{"formula": "the aqueous equilibrium [Fe(C2H3O2)(H2O)5]⁺ + C2H3O2⁻ ⇌ [Fe(C2H3O2)2(H2O)4] + H2O", "case": "ligand, in any protonation state: acetate", "xc": "r2SCAN-D4/SMD//B3LYP-D4 with 12 explicit outer waters", "remark": "the same calculation in ωB97M-V/SMD missed its lab check; the method's mean absolute error on like measurements is 2.9 log units", "decadic logarithm of the complexation constant at 25 °C": 0.3}
{"formula": "gaseous Pt(SiCl2CH3)(CH3)(CO)2", "xc": "ωB97X-D3(BJ)", "dipole moment μ [D]": 4.10}
{"formula": "α-aluminum oxide", "case": "pair made of substitutional gallium on the aluminum site and substitutional nitrogen on the oxygen site, charge +4, C1 symmetry, local vibrational mode: the highest of 2", "xc": "HSE06 at r2SCAN's lattice", "remark": "its lab check passed, but had no case like this", "harmonic vibrational wavenumber [1/cm]": 1139}
{"formula": "W(110) covered by half a monolayer of O in 3-fold hollow sites with (2×1) periodicity", "case": "band of the W-O stretch of O bonded to Hf and three W (mixed with the Hf-O stretch of O bonded to Hf and three W; Hf-O stretch of O bonded to Hf and two W; the highest in wavenumber of 3 such; one mode per cell) at the reacting site after the step HfCl4 → HfCl3* + Cl*, 1.1 nm² cell", "xc": "r2SCAN+rVV10", "remark": "not checked against measurements; the product may have lower forms", "IR intensity per cell from the dynamic dipole normal to the surface [km/mol]": 0.5}
{"formula": "SiO2 on the polar faces of 4H-SiC", "case": "added P atom (bonded to 3 C at 1.80 to 1.82 Å; 0.9 Å into the 4H-SiC from the interface at the Si face (0001) of 4H-SiC) at a Si dangling bond (backed by three C) with P in place of the Si (charge +1; spin moment 1 μB; 0.9 Å into the 4H-SiC from the interface at the Si face (0001) of 4H-SiC) in a stack", "xc": "hybrid DFT (HSE06)", "remark": "one small model of the interface", "P IAO charge (ground state) [e]": 0.97}
{"formula": "amorphous Si2N2O with surface concentrations [NH2] = 1.7 nm⁻², [OH] = 3.4 nm⁻² and [NH] = 3.4 nm⁻²", "case": "etch step (*N)(*O)2SiF + H2O(g) → (*N)(*O)SiF(OH) + *OH (H2O breaking the Si-O back bond), at the Si that starts bonded to F at 1.59, O at 1.62, O at 1.62 and N at 1.70 Å, whose 1.62 Å bond breaks, 1.18 nm² cell", "xc": "r2SCAN+rVV10", "remark": "this method missed its lab check on barriers; its edge-sharing tetrahedra may be unusually reactive; one patch of a glass that a learned potential made; one site of one small amorphous model; the surface is metastable, as it has a lower form", "activation energy from the adsorbed state [eV]": 1.55, "transition-state energy relative to the separated reactants [eV]": 0.71, "ΔE‡_rev [eV]": 0.94}
{"formula": "gaseous SiMe3(iBu)", "case": "name: isobutyltrimethylsilane", "xc": "G0W0@ωB97X-D3(BJ)//ωB97X-D3(BJ)", "remark": "not checked against measurements", "binding energy of occupied level 14 counted down from the HOMO, degenerate levels counted once [eV]": 21.8, "binding energy of occupied level 15 counted down from the HOMO, degenerate levels counted once [eV]": 22.2, "binding energy of occupied level 16 counted down from the HOMO, degenerate levels counted once [eV]": 22.9, "binding energy of occupied level 17 counted down from the HOMO, degenerate levels counted once [eV]": 25.2}
{"formula": "hafnium orthosilicate", "sg": "I41/amd, no. 141", "case": "substitutional copper on the hafnium site, net spin 3 μB at charge 0 and 2 μB at charge -1", "xc": "hybrid DFT (HSE06)", "remark": "the same atoms are lower as another defect; the spin is unsure", "mass-weighted displacement ΔQ between charge states 0 and -1 [amu^½ Å]": 2.50, "maximum atomic displacement between charge states 0 and -1 [Å]": 0.13}
{"formula": "Ce-doped SrZrO3 perovskite (1 Ce replacing Zr per 8 f.u.)", "case": "stress-free, space group P-1", "xc": "DFT-PBEsol", "remark": "not checked against measurements", "lowest Γ-point optical phonon frequency (40-atom cell, no LO-TO splitting) [1/cm]": 64, "highest optic-mode wavenumber at the Brillouin-zone centre (cell of 40 atoms, LO–TO splitting omitted) [1/cm]": 762}
{"formula": "Σ3 (55-1)/(117)[1-10] asymmetric tilt grain boundary in fcc Cu", "case": "pulled along its normal at 0 K with the lateral lattice held, 53-site bicrystal 2.5 Å across at its narrowest with boundaries 13 Å apart, 450 eV cutoff, strain counted from the clean bicrystal's length, tension positive", "xc": "DFT-PBEsol", "normal stress under 0% tensile strain [GPa]": 0.0, "normal stress under 3% tensile strain [GPa]": 5.4, "normal stress under 6% tensile strain [GPa]": 9.6, "normal stress under 9% tensile strain [GPa]": 13.4, "normal stress under 12% tensile strain [GPa]": 14.3, "normal stress under 13.5% tensile strain [GPa]": 15.5}
{"formula": "*Ni(CO)4 + *O → *Ni(CO)3 + *CO2 on Ni(111)", "xc": "RPBE//rev-vdW-DF2", "remark": "this method puts whole depositions too far uphill", "ΔE of reaction with adsorbates at infinite separation [eV]": -0.16}
{"formula": "diamond cubic silicon", "sg": "Fd-3m, no. 227", "case": "pair made of sulfur at a substitutional site and selenium at a substitutional site, charge 0, C3v symmetry, atom: the defect's S, with 3 Si as neighbours", "xc": "PBEsol at r2SCAN's lattice", "ωE (stiffest axis, all other atoms clamped, 64-site cell, 1 k-point) [1/cm]": 281}